Calculated properties

DFT-r2SCAN run on Cs1 F7 W1 (space group R3) finished: static dielectric constant = 5.5
DFT-r2SCAN run on Ca1 F8 Na2 Zr1 (space group I-4) finished: static dielectric constant = 11.3
DFT-r2SCAN run on Cl1 F2 Sc1 (space group P4/mmm) finished: static dielectric constant = 10.7
DFT-r2SCAN run on As1 O4 P1 (space group P21) finished: static dielectric constant = 20.3
DFT-HSE06 run on Bi1 Nb1 O4 (space group C2/c) finished: static dielectric constant = 76.3; vs experiment: Bi1 Nb1 O4 (phase not stated): static permittivity 43 (ceramic, at 4.3 GHz)
r2SCAN+rVV10 run on Hg1 Pt1 S2 (space group C2/m) finished: static dielectric constant = 11.8
r2SCAN+rVV10 run on Ca1 Pb1 Po1 Te1 (space group P4/mmm) finished: static dielectric constant = 105.1
r2SCAN+rVV10 run on Ge1 Pb1 S3 (space group P21) finished: static dielectric constant = 20.9
r2SCAN+rVV10 run on Bi2 Se4 Sn1 (space group C2/m) finished: static dielectric constant = 134.6
r2SCAN+rVV10 run on Ba2 Br3 Ca1 I3 (space group P-62m) finished: static dielectric constant = 11.7
DFT-r2SCAN run on O7 Rb2 W2 (space group P21/c) finished: static dielectric constant = 14.0
DFT-r2SCAN run on Ba1 Co1 H6 Na1 (space group P4/nmm) finished: static dielectric constant = 10.2
r2SCAN+rVV10 run on Cl2 Mg1 O4 (space group C2/c) finished: static dielectric constant = 5.1
DFT-r2SCAN run on O6 Pd1 Ra2 Zr1 (space group Fm-3m) finished: static dielectric constant = 27.6
DFT-r2SCAN run on As1 Bi1 O4 (space group I41/amd) finished: static dielectric constant = 27.4
r2SCAN+rVV10 run on Ga1 Na1 S1 Se1 (space group Ima2) finished: static dielectric constant = 13.7